At the PBEsol level, a neutral Al-site vacancy (V<sub>Al</sub>) (site 1 of 2) in Y<sub>2</sub>In<sub>3</sub>Al<sub>3</sub>N<sub>8</sub> (P-4) (32-atom cell, from the pure elements) shows a ΔE<sub>f</sub> of 9.19 eV. At the sX-LDA level, Cd<sub>4</sub>ZnSe<sub>2</sub>Te<sub>3</sub> (Imm2) shows a calculated energy gap of 1.08 eV. According to r2SCAN+D3(BJ), Ga incorporated on the In sublattice (Ga<sub>In</sub>) (site 7 of 8) in In<sub>8</sub>Te<sub>3</sub>Se<sub>3</sub>S<sub>2</sub> (Pm) (1 in 16) has a lattice parameter a of 7.051 angstrom, a lattice parameter b of 4.088 angstrom, a cell length c of 17.27 angstrom, an average distance from the dopant site to its 4 nearest neighbors of 2.515 angstrom and a ΔV/V (per-atom volumes) of -1.050 %. According to HSE06, a neutral interstitial F atom (F<sub>i</sub>) in cubic perovskite strontium metasilicate (40-atom cell) has a calculated largest gap near E<sub>F</sub> of 3.402 eV, a calculated energy gap between occupied and unoccupied states of 3.402 eV, a total magnetic moment per cell of 1 μ_B and a maximum local spin moment of 0.450 μ_B. At the PBEsol level, the CaCo<sub>2</sub>As<sub>2</sub>(101) surface (I4/mmm) (7.4 Å film) shows a surface energy of 1.18 J/m^2. At the r2SCAN+D3(BJ) level, a neutral Hg-on-Se antisite (Hg<sub>Se</sub>) (next to 1 Hg and 3 Zn) in Hg<sub>3</sub>ZnSe<sub>2</sub>Te<sub>2</sub> (R3m) (32-atom cell) shows a calculated largest gap near E<sub>F</sub> of 0.237 eV and a calculated energy gap between occupied and unoccupied states of 0.237 eV. At the N12 level, Li<sub>4</sub>SiGeS<sub>6</sub> (Cm) shows a formation energy of -0.90 eV/atom. According to PBEsol, the (001) surface of Co5Ga6 (Immm) (12.0 Å film) has a mean density of states in a window of roughly ±0.2 eV centred on E<sub>F</sub> of 0.542 states/eV per atom.